First-principles data

## Au$_2$BrCs$_3$ (space group Immm), at a pressure of 3 GPa
LAK results
calculated bandgap energy: 2.27 eV

## CsCl-type RuV, under biaxial strain of +3% in the (110) plane, other dimensions fixed
MS1 results
density of states within about 0.2 eV of the Fermi energy: 1.670 states/eV per atom
Fermi-surface average of v$_F$: 2.973 10⁵ m/s
energy relative to the unstrained structure: 38.89 meV atom⁻¹
avg. in-plane stress (+ = tension): 15.53 GPa

## K2YBiS4 (space group P2/m), +0.75% uniaxial strain along [100]
PET-OMAD-S (machine-learned potential) results
lowest q = 0 optical phonon frequency ν$_{opt}$ (minus sign if imaginary): 59.96 1/cm

## Sr2NiCuAs2 (space group P-6m2)
GGA-PBEsol results
lowest q = 0 optical phonon frequency ν$_{opt}$ (minus sign if imaginary): 77.07 1/cm
ρ$_{ph}$(300 K) in the ab plane: 15.78 micro-ohm cm
λ: 0.214
electron mean free path at room temperature: 10.10 nm

## full-Heusler AlFe$_2$Ta (space group Fm-3m), +2.4% (110) biaxial strain
GGA-PBEsol results
energy relative to the unstrained structure: 20.06 meV atom⁻¹
avg. in-plane stress (+ = tension): 10.37 GPa

## BRu$_3$Zr (space group Pm-3m)
r²SCAN results
formation energy: -0.50 eV per atom

## Ga3AlN4 (space group R-3m)
GGA-PBEsol results
lowest q = 0 optical phonon frequency ν$_{opt}$ (minus sign if imaginary): 117.0 1/cm
average lattice thermal conductivity at room temperature: 8.698 W m-1 K-1
300 K lattice thermal conductivity (LTC) transverse to the c axis: 9.507 W m-1 K-1
c-axis lattice thermal conductivity at room temperature: 7.081 W m-1 K-1
κ$_l$,avg (300 K, no isotope scattering): 8.735 W m-1 K-1

## H$_4$S$_2$SeTeY$_4$ (space group C2/m)
GGA-PBEsol results
static relative permittivity: 15.8

## CuNbNi$_2$ (space group I4/mmm)
HSE results
calculated bandgap energy: 0.00 eV

## AgCuHfSe3 (space group Cmcm)
GGA-PBEsol results
formation energy: -0.66 eV per atom

## NV$_2$Zn (space group P6$_3$/mmc)
HSE results
density of states within about 0.2 eV of the Fermi energy: 0.482 states/eV per atom

## A15 AuNb$_3$
GGA-PBEsol results
density of states within about 0.4 eV of the Fermi energy: 1.151 states/eV per atom
G$_{VRH}$: 70.05 GPa
E$_{VRH}$: 188.4 GPa
C11: 373.0 GPa
C12: 116.8 GPa
C44: 45.64 GPa

## AcHNaSb (space group P-6m2)
HSE results
cell parameter a: 4.844 Å
c-axis lattice parameter: 4.628 Å
theoretical density: 6.582 g/cm³
mean NN distance: 2.555 Å
d$_{min}$(Sb–first shell): 2.797 Å
largest Sb–ligand distance in the first coordination shell: 2.797 Å

## calcium hexafluoroplumbate(IV) (CaPbF$_6$) (space group Fm-3m), at a pressure of 6 GPa
BLYP results
lowest q = 0 optical phonon frequency ν$_{opt}$ (minus sign if imaginary): -91.94 1/cm
average high-frequency dielectric constant: 2.105
static refractive index n(0) averaged over directions: 1.451
optical birefringence (extraordinary minus ordinary): 0.000

## InPPt$_5$ (space group P4/mmm), keeping the Pt$_5$AlP lattice
r²SCAN results
density of states within about 0.2 eV of the Fermi energy: 0.150 states/eV per atom

## MoTa$_4$ (space group R-3m), +0.75% axial strain in the [11-20] direction
HISS results
volume: 17.5 Å^3/atom